DFT results

A V_Zn^{×} center (next to 2 S and 2 Se) in ordered ZnS0.75Se0.25 (Amm2) (supercell size: 48 atoms, reference: pure elements) was studied in GGA-PBE (remark: doubtful), where its defect formation energy equals 3.47 eV.

Within SevenNet-0 (machine-learned potential), rhombohedral perovskite BiAlO3 is found to have a mean atomic volume of 11.3 Å³/atom.

SnSi2CGe2 (Imm2) was studied in GGA-PBE, where its enthalpy of formation equals 0.20 eV/atom.

Within optB86b-vdW, epsilon-ZrH2 (I4/mmm) is found to have an electronic DOS in a window of about ±0.4 eV centered on the Fermi energy of 0.248 states/eV per atom.

Within GGA-PBEsol, a thin film exposing the (001) face of Ag2In5 (~7 Å thick ({210} of the parent cubic lattice), outermost In replaced by Al) is found to have an electronic DOS in a window of about ±0.2 eV centered on the Fermi energy of 0.432 states/eV per atom.

Within GGA-PBE, the (0 0 1) surface plane of Fe2Co (Fmmm) (d_slab = 12.1 Å) is found to have a work function φ of 4.75 eV.

A Mo_W^{×} center in ordered Mo0.5W0.5Si2 (Cmmm) (36-atom host supercell) was studied in GGA-PBEsol, where its mean radial displacement of the defect's first coordination shell (positive outward) equals -0.003 angstrom and its maximum displacement of a host atom from its unrelaxed position equals 0.004 angstrom.

Within PBE+D3(BJ), a Vac_Se^{×} center in WVS2Se2 (P-6m2) (24-atom host supercell) (remark: doubtful: the average over energy may be far from the value at the Fermi level itself, and can even change the other way) is found to have an electronic DOS in a window of about ±0.4 eV centered on the Fermi energy of 0.400 states/eV per atom.

zinc-blende Si0.5Ge0.5 was studied in GFN1-xTB (tight binding), where its Voigt–Reuss–Hill shear modulus equals 39.00 GPa, its Young's modulus (Voigt–Reuss–Hill average) equals 99.99 GPa, its elastic constant C11 equals 114.3 GPa, its elastic constant C12 equals 57.39 GPa, its elastic constant C44 equals 48.18 GPa and its Hill-averaged Poisson ratio equals 0.282.

Within MACE-MPA-0 (machine-learned potential), a Li_i^{×} center in HfZrTiGeO8 (I-4) (supercell size: 24 atoms, reference: pure elements) is found to have a defect formation energy of -0.46 eV.

Within GGA-PBEsol, CoPtSi2 (Pmn21) is found to have a unit-cell parameter a of 3.423 angstrom, a b of 5.244 angstrom and a c-axis lattice parameter of 5.872 angstrom.

Within r²SCAN, the (1 1 0) surface plane of HfGeTe4 (Cmc21) (d_slab = 3.8 Å) is found to have an E_vac − E_VBM of 5.24 eV.